## AuGaAl (space group F-43m), +1.5% biaxial strain in the (001) plane
PBEsol results
density: 8.857 g/cm³
mean distance to the nearest neighbour: 2.616 Å
shortest distance from Ga to its first shell of neighbours: 2.616 Å
longest distance from Ga to its first shell of neighbours: 2.616 Å
strain normal to the (001) plane: -2.102 %

## RuCoB2 (space group P21/m)
PBEsol results
density: 8.790 g/cm³
mean distance to the nearest neighbour: 2.065 Å
lattice constant a: 4.066 Å
lattice constant b: 3.321 Å
lattice constant c: 5.431 Å
β of the conventional cell: 110.6 °